| Compound | Symmetry | Theory | Piezoelectric sensing figure of merit of a clamped film [GV/m] |
|---|---|---|---|
| Li2MnSiS4 | I-4 | derived from Berry phases under strain for piezoelectricity (r2SCAN, with HSE06's ε∞) | 3.7 |
| Ag2MnSnS4 | I-4, no. 82 | derived from Berry phases under strain for piezoelectricity (r2SCAN, with HSE06's ε∞) | 5.1 |
| Zn3MnS4 | I-42m, no. 121 | derived from Berry phases under strain for piezoelectricity (r2SCAN+rVV10, with HSE06's ε∞) | 2.5 |